First-principles data

Q: What does PBEsol on HSE06 geometries give for the (Nb_Zr + V_O) complex in monoclinic zirconium(IV) oxide (charge 0, spin 1/2, on the O site with 4 Zr at a mean 2.21 Å, about C1 symmetry, nucleus: Zr with 6 O at 2.07 to 2.22 Å, 3.39 Å from the atom with the most spin) (remark: hardly checked against measurements for such a metal; the isotropic part is numerically unsure by about 3 MHz; the isotropic part lacks core polarization)?
A: The ⁹¹Zr Fermi contact term A_iso is 10.3 MHz.